Compound	Symmetry	System	Functional	Remark	Result
C15 TaV2	Fd-3m	Sb substituting for V, 1 in 16	r2SCAN	-	D(E) averaged from about 0.4 eV below to about 0.4 eV above E_F 0.882 states/eV per atom
Ti2Ni	Fd-3m	lead dopant on a titanium site (14-fold site), 1-in-16 replacement	r2SCAN	-	D(E) averaged from about 0.4 eV below to about 0.4 eV above E_F 1.168 states/eV per atom
Y2AuCu4Ga3	P-4m2	-	WC	-	D(E) averaged from about 0.4 eV below to about 0.4 eV above E_F 0.530 states/eV per atom
Au13Ag3	Amm2	-	MS1	doubtful	D(E) averaged from about 0.4 eV below to about 0.4 eV above E_F 0.274 states/eV per atom
W3Cu2Al4	C2/m	-	LDA	-	D(E) averaged from about 0.4 eV below to about 0.4 eV above E_F 0.615 states/eV per atom
TaSnS3Se	P3m1	phosphorus dopant on a sulfur site (site 2 of 3), 1-in-12 replacement	HSE06+D3(BJ)	-	D(E) averaged from about 0.4 eV below to about 0.4 eV above E_F 0.283 states/eV per atom
In6As5Sb	P-1	selenium dopant on an arsenic site (site 2 of 3), 1-in-10 replacement	HSEsol	-	D(E) averaged from about 0.4 eV below to about 0.4 eV above E_F 0.366 states/eV per atom
TaNb2W4Mo	Pmmm	neutral missing tantalum atom, 32 atoms/cell	r²SCAN+SOC	-	D(E) averaged from about 0.4 eV below to about 0.4 eV above E_F 0.586 states/eV per atom
TaNb2VN4	P3m1	-	SOGGA	-	D(E) averaged from about 0.4 eV below to about 0.4 eV above E_F 0.169 states/eV per atom
In3AsSb2	Cm	-	r2SCAN	-	D(E) averaged from about 0.4 eV below to about 0.4 eV above E_F 0.322 states/eV per atom
ScAuCuGa	F-43m	silver dopant on a copper site, 1-in-8 replacement	r2SCAN	-	D(E) averaged from about 0.4 eV below to about 0.4 eV above E_F 0.337 states/eV per atom
Co6Cu	C2/m	gold dopant on a cobalt site (next to 10 Co and 2 Cu), 1-in-30 replacement	HSE06	-	D(E) averaged from about 0.4 eV below to about 0.4 eV above E_F 0.282 states/eV per atom; spin polarisation near the Fermi level -28.05 %; total magnetic moment per cell 55.8 μ_B; largest single-site spin moment (m_max) 2.153 μ_B
L12 NbIr3	-	magnesium dopant on an iridium site, 2.08% Mg doping	PBEsol	-	D(E) averaged from about 0.4 eV below to about 0.4 eV above E_F 0.424 states/eV per atom
La5Pd2Al	Fmmm	Sn substituting for Al, 1 in 4	MS-B86bl	-	D(E) averaged from about 0.4 eV below to about 0.4 eV above E_F 1.123 states/eV per atom
TiPtCoCu	P21/m	-	HSE12s	-	D(E) averaged from about 0.4 eV below to about 0.4 eV above E_F 0.291 states/eV per atom
V2Cr3	I4/mmm	neutral missing chromium atom (14-fold site), 25 atoms/cell	PBEsol	-	D(E) averaged from about 0.4 eV below to about 0.4 eV above E_F 0.919 states/eV per atom
Ni6SiS2	I4mm	neutral boron interstitial, 36 atoms/cell	r2SCAN	-	D(E) averaged from about 0.4 eV below to about 0.4 eV above E_F 0.555 states/eV per atom
La6IrCoPt2	R3	calcium dopant on a lanthanum site (site 2 of 2), 1-in-24 replacement	r²SCAN+SOC	-	D(E) averaged from about 0.4 eV below to about 0.4 eV above E_F 0.741 states/eV per atom
Sc2AgGa	Fm-3m	neutral gallium-on-silver antisite, 32 atoms/cell	PBEsol	-	D(E) averaged from about 0.4 eV below to about 0.4 eV above E_F 0.805 states/eV per atom
Zr2CuSi4	Cmcm	hafnium dopant on a zirconium site (10-fold site), 25% Hf doping	AM05	-	D(E) averaged from about 0.4 eV below to about 0.4 eV above E_F 0.274 states/eV per atom
Sn3Ge7Si2	C2	neutral missing germanium atom (site 4 of 6), 36 atoms/cell	HSE12s	-	D(E) averaged from about 0.4 eV below to about 0.4 eV above E_F 0.137 states/eV per atom
LuPtAl	Pnma	-	HSE06	-	D(E) averaged from about 0.4 eV below to about 0.4 eV above E_F 0.339 states/eV per atom
BaSn2Ge2	I4/mmm	-	rev-vdW-DF2	-	D(E) averaged from about 0.4 eV below to about 0.4 eV above E_F 0.368 states/eV per atom
Hf6Zr2N	Fm-3m	neutral missing hafnium atom, 36 atoms/cell	r2SCAN	-	D(E) averaged from about 0.4 eV below to about 0.4 eV above E_F 0.985 states/eV per atom
Ca3Pd2Au7	C2/m	strontium dopant on a calcium site (20-fold site), 1-in-9 replacement	vdW-DF-C09	-	D(E) averaged from about 0.4 eV below to about 0.4 eV above E_F 0.368 states/eV per atom
Ag2Cu3	P4/nmm	zinc dopant on a silver site (13-fold site), 1-in-16 replacement	r2SCAN	-	D(E) averaged from about 0.4 eV below to about 0.4 eV above E_F 0.284 states/eV per atom
Nb4InAlC2	Amm2	-	r2SCAN	-	D(E) averaged from about 0.4 eV below to about 0.4 eV above E_F 0.395 states/eV per atom
Y3TaPd12	P4/mmm	neutral Pd vacancy (site 2 of 5), 32-atom cell	r2SCAN	-	D(E) averaged from about 0.4 eV below to about 0.4 eV above E_F 0.251 states/eV per atom
Ti8Ga4CN3	P-3m1	-	r2SCAN	-	D(E) averaged from about 0.4 eV below to about 0.4 eV above E_F 0.406 states/eV per atom
FeNiAu2	P4mm	-	r2SCAN	-	D(E) averaged from about 0.4 eV below to about 0.4 eV above E_F 0.636 states/eV per atom; spin polarisation near the Fermi level -58.83 %; largest single-site spin moment (m_max) 3.161 μ_B
Ir2Al3	P-3m1	-	vdW-DF-cx	-	D(E) averaged from about 0.4 eV below to about 0.4 eV above E_F 0.480 states/eV per atom
Hf3Zr2TaN6	P3m1	-	r²SCAN-L	-	D(E) averaged from about 0.4 eV below to about 0.4 eV above E_F 0.283 states/eV per atom